TbIr2B2 (space group Fddd, #70); r²SCAN; bulk modulus: 211 GPa
PbC10N2H8Br2 (space group C2/m, #12); r2SCAN+rVV10; bulk modulus: 18 GPa
Sr3YMg4 (space group P4/mmm, #123); r²SCAN; bulk modulus: 25 GPa
TiSn (space group Pnma, #62); r²SCAN; bulk modulus: 102 GPa
SrPdPtSn (space group R3m, #160); r²SCAN; bulk modulus: 67 GPa
K2CoCl4 (space group P21/c); r2SCAN+U+rVV10; bulk modulus: 19 GPa
GeAsTe2 (space group Pmmm, #47); r2SCAN+rVV10; bulk modulus: 61 GPa
Ni2Rh (space group Immm, #71); r²SCAN; bulk modulus: 229 GPa